Crystal; Symmetry; Functional; Result
RbGeBr3; No. 33; r²SCAN+rVV10; "ρ_calc 3.90 g/cm3; energy above the convex hull of competing phases -5 meV per atom; cohesive energy 3.05 eV per atom"
EuSn2Sb2; No. 164; r²SCAN+rVV10; "ρ_calc 6.33 g/cm3; energy above the convex hull of competing phases 83 meV per atom; cohesive energy 3.43 eV per atom; D(E_F) 0.10 per eV per atom"
ThZrIr2Sb2; Pmn21; r²SCAN+D4; ρ_calc 11.38 g/cm3
LaAuBi; No. 194; PBE; "ρ_calc 10.64 g/cm3; energy above the convex hull of competing phases 147 meV per atom; cohesive energy 3.98 eV per atom; D(E_F) 0.88 per eV per atom"